crystal  space group  functional  result  experiment
orthorhombic calcium titanate  Pnma, #62  HSE06 hybrid DFT  theoretical least direct gap 3.95 eV; density 4.08 g/cm³; energy above competing phases -16 meV/atom  smallest direct gap 3.5 eV (orthorhombic perovskite, Gamma-Gamma, approximate), density 4.01 g/cm³ (perovskite, orthorhombic)
body-centered orthorhombic beryllium hydride  -  r2SCAN meta-GGA  theoretical least direct gap 6.00 eV  -